Calculated properties

rev-vdW-DF2 predicts that NiCl adsorbate on delta-Ni2Si(100) indexed with b < a < c, Ni termination, precovered with O at 9.6 nm⁻² (surface cell area 1.05 nm²) (remark: the surface itself rearranges; the layer rearranges into a lower form than its reference; the layer has a lower arrangement that the search missed; may include a further rebuilding of the surface) has a shortest adsorbate-surface Ni-Ni bond length of 2.52 Å, a smallest bond length between Ni of the adsorbate and Si of the surface of 2.75 Å, a smallest bond length between Cl of the adsorbate and Ni of the surface of 2.32 Å and a Ni-Cl bond length of the adsorbed species of 2.20 Å.